Computed values

Calculations on orthorhombic Al4SrBaS8 [C222, orthorhombic] (under biaxial strain of -2% in the (100) plane) with TPSSh yield a computed energy gap of 4.74 eV.

With HSE06 hybrid DFT, we obtain for rhombohedral RuCo2Si2 [R3m, rhombohedral] (with the lattice vectors of Co2NiSi2) a computed energy gap of 0.00 eV.

Calculations on orthorhombic Pt5Rh [Cmmm, orthorhombic] with HSE06 hybrid DFT yield a computed energy gap of 0.00 eV.

With TM, we obtain for monoclinic PbS [P21/m, monoclinic] (with the lattice vectors of SnS) a computed energy gap of 0.86 eV. Experimentally, unstrained PbS (Fm-3m) has a band gap of 0.4 eV (bulk).

Calculations on trigonal Ta2Ca3NaO9 [P-3m1, trigonal] (with the lattice vectors of NaBa3Ta2O9) with HSE06 hybrid DFT yield a computed energy gap of 0.00 eV.

With GGA-PBEsol, we obtain for YFeC2 [Cc] a computed energy gap of 0.00 eV.

With HSE06 hybrid DFT, we obtain for orthorhombic ordered In2Se0.5S0.5 [Amm2, orthorhombic] (under biaxial strain of +1.5% in the (001) plane) a computed energy gap of 0.00 eV.

With GGA-PBEsol, we obtain for tetragonal Fe2SbO [I41/amd, tetragonal] (with the lattice vectors of Fe2BiO) a computed energy gap of 0.00 eV.